Computed values

## copper indium telluride Cu3InTe4 in P-4m2
r2SCAN+rVV10 results
absorption cross section per unit volume of a small sphere in water from 400 to 700 nm: 13 μm²/μm³
absorption cross section per unit volume of a small sphere in water from 700 to 1350 nm: 19 μm²/μm³

## La2IrGe3 in Pmm2
r²SCAN results
bare Drude plasma energy: 2.51 eV
minimum unscreened ħω_p over polarizations: 1.89 eV
lowest-energy plasmon: 13.84 eV
opaque-surface solar absorptance α_sol: 48 %
light transmittance τv of a 10 nm layer: 25 %
width of the energy range where the principal components of Re ε differ in sign: 0.00 eV